DFT results

At the GFN1-xTB (tight binding) level, GeSi2 (space group P3m1) (under uniaxial strain of +1.2% in the [0001] direction) shows a ΔE vs. the undeformed cell of 1.297 meV/atom and a stress along the uniaxial loading direction (positive for tension) of 1.519 GPa. According to SCAN, B3 BeTe (under uniaxial strain of +0.5% in the [001] direction) has a ΔE vs. the undeformed cell of 0.121 meV/atom and a stress along the uniaxial loading direction (positive for tension) of 0.410 GPa. According to r2SCAN+rVV10, SnGe3SeTe3 (space group Pm) (-1% (001) biaxial strain) has a ΔE vs. the undeformed cell of 1.401 meV/atom and an avg. in-plane stress (+ = tension) of -0.805 GPa. According to r2SCAN, ScLiK2I2Br4 (space group I4/m) (-1.5% (110) biaxial strain) has a ΔE vs. the undeformed cell of 1.606 meV/atom and an avg. in-plane stress (+ = tension) of -0.548 GPa. According to r2SCAN, 4H-Ag (space group P63/mmc) (-1.2% uniaxial strain along [11-20]) (remark: doubtful) has a ΔE vs. the undeformed cell of 0.840 meV/atom. According to PBEsol, SnSi2 (space group I4_1/amd) (-1.5% (001) biaxial strain) has a ΔE vs. the undeformed cell of 4.279 meV/atom and an avg. in-plane stress (+ = tension) of -1.904 GPa. At the PBEsol level, 2H-AlP (+1.6% (0001) biaxial strain) shows a ΔE vs. the undeformed cell of 5.984 meV/atom and an avg. in-plane stress (+ = tension) of 2.889 GPa. According to PBEsol, Al2In3Sb2As3 (space group R3m) (under uniaxial strain of +2% in the [1-100] direction) has a ΔE vs. the undeformed cell of 1.972 meV/atom and a stress along the uniaxial loading direction (positive for tension) of 1.278 GPa. At the PBEsol level, Zn3TeS2 (space group I2_12_12_1) ((001)-plane biaxial strain: +3%, cell clamped out of plane) (remark: doubtful: two programs disagree under PBEsol) shows a ΔE vs. the undeformed cell of 16.37 meV/atom. At the AM05 level, Bi2O2Se (space group I4/mmm) ([100] axis strained by +1%, remaining dimensions unchanged) shows a ΔE vs. the undeformed cell of 0.820 meV/atom and a stress along the uniaxial loading direction (positive for tension) of 1.594 GPa. At the PBEsol level, CaK2Cl4 (space group C2/m) ((010)-plane biaxial strain: +2%, cell clamped out of plane) shows a ΔE vs. the undeformed cell of 2.892 meV/atom and an avg. in-plane stress (+ = tension) of 0.772 GPa. According to SevenNet-0+D3(BJ) (machine-learned potential), MgGeO3 (space group P2_1/m) (+3.6% (001) biaxial strain) has a ΔE vs. the undeformed cell of 21.40 meV/atom and an avg. in-plane stress (+ = tension) of 7.758 GPa. According to LDA, MgSc2GeO6 (space group P-3m1) (-1.6% biaxial strain in the (0001) plane) has a ΔE vs. the undeformed cell of 3.764 meV/atom and an avg. in-plane stress (+ = tension) of -3.361 GPa. According to PET-OMAD-S (machine-learned potential), CuNaC2 (space group P4/mmm) (+1% (110) biaxial strain) has a ΔE vs. the undeformed cell of 2.613 meV/atom and an avg. in-plane stress (+ = tension) of 2.395 GPa. According to r2SCAN+D3(BJ), β-NbNO (+1% (010) biaxial strain) has a ΔE vs. the undeformed cell of 3.082 meV/atom and an avg. in-plane stress (+ = tension) of 4.601 GPa. At the PBEsol level, MoN2 (space group P6_3/mmc) (under uniaxial strain of +1.2% in the [11-20] direction) shows a ΔE vs. the undeformed cell of 1.804 meV/atom and a stress along the uniaxial loading direction (positive for tension) of 5.327 GPa. At the r2SCAN+D3(BJ) level, IrLaH6 (space group R-3m) (-2.4% (11-20) biaxial strain) shows a ΔE vs. the undeformed cell of 5.568 meV/atom and an avg. in-plane stress (+ = tension) of -4.150 GPa. According to PBEsol, Ge5SSe3Te (space group R3m) ((0001)-plane biaxial strain: +1%, cell clamped out of plane) has a ΔE vs. the undeformed cell of 1.936 meV/atom and an avg. in-plane stress (+ = tension) of 1.369 GPa. According to PBEsol, ZrIrSb (space group F-43m) (-1.2% biaxial strain in the (001) plane) has a ΔE vs. the undeformed cell of 5.332 meV/atom and an avg. in-plane stress (+ = tension) of -3.302 GPa. At the rev-vdW-DF2 level, KRhSe2 (space group R3m) (-1.5% biaxial strain in the (0001) plane) shows a ΔE vs. the undeformed cell of 4.041 meV/atom and an avg. in-plane stress (+ = tension) of -1.888 GPa. At the PET-OMAD-S (machine-learned potential) level, Ta2CrIr (space group P4/mmm) (-3.6% biaxial strain in the (001) plane, other dimensions held) shows a ΔE vs. the undeformed cell of 69.17 meV/atom and an avg. in-plane stress (+ = tension) of -21.84 GPa. According to PBEsol, GaInZn4O7 (space group P6_3/mmc) (-3.6% (11-20) biaxial strain) has a ΔE vs. the undeformed cell of 19.93 meV/atom and an avg. in-plane stress (+ = tension) of -7.197 GPa. According to PBEsol, GaIn3N2As2 (space group Cm) (+1% (010) biaxial strain) has a ΔE vs. the undeformed cell of 2.116 meV/atom and an avg. in-plane stress (+ = tension) of 1.710 GPa. According to r2SCAN, Mg2LaZn2 (space group I4/mmm) (-3% biaxial strain in the (110) plane) (remark: doubtful) has a ΔE vs. the undeformed cell of 13.48 meV/atom. According to PBEsol, PNO (space group Cc) ((001)-plane biaxial strain: +3%, cell clamped out of plane) has a ΔE vs. the undeformed cell of 6.170 meV/atom and an avg. in-plane stress (+ = tension) of 2.680 GPa. According to PET-OMAD-S (machine-learned potential), HfLi2Sr2Se5 (space group C2/m) (-0.5% (001) biaxial strain) has a ΔE vs. the undeformed cell of 0.331 meV/atom and an avg. in-plane stress (+ = tension) of -0.462 GPa. At the GFN1-xTB (tight binding) level, Ga4InP5 (space group R3m) (under uniaxial strain of -2% in the [0001] direction) shows a ΔE vs. the undeformed cell of 3.543 meV/atom and a stress along the uniaxial loading direction (positive for tension) of -2.469 GPa. At the PET-OMat-S+D3(BJ) (machine-learned potential) level, ZnGeN2 (space group I-42d) (-1% biaxial strain in the (001) plane) shows a ΔE vs. the undeformed cell of 1.662 meV/atom and an avg. in-plane stress (+ = tension) of -2.367 GPa. According to MACE-MPA-0 (machine-learned potential), TiS (space group P63/mmc) (-1.6% biaxial strain in the (10-10) plane) has a ΔE vs. the undeformed cell of 8.217 meV/atom and an avg. in-plane stress (+ = tension) of -5.572 GPa. According to PET-MAD-S 1.6 (machine-learned potential), SnGe (space group F-43m) (-1.5% (110) biaxial strain) has a ΔE vs. the undeformed cell of 3.667 meV/atom and an avg. in-plane stress (+ = tension) of -1.376 GPa. At the TM level, wurtzite-derived Mg2PN3 ((100)-plane biaxial strain: +2%, cell clamped out of plane) shows a ΔE vs. the undeformed cell of 8.903 meV/atom and an avg. in-plane stress (+ = tension) of 6.721 GPa. According to PET-OMat-S (machine-learned potential), Sn6STe5 (space group P-3m1) (-4.5% biaxial strain in the (10-10) plane, other dimensions held) has a ΔE vs. the undeformed cell of 41.34 meV/atom and an avg. in-plane stress (+ = tension) of -5.251 GPa.